Calculated properties

At the PBEsol+U+V (U and V by linear response) level, Ni7Al16SnO32 in #8 (element: Ni) shows a largest moment of an atom by PBEsol+U+V of 1.67 μB.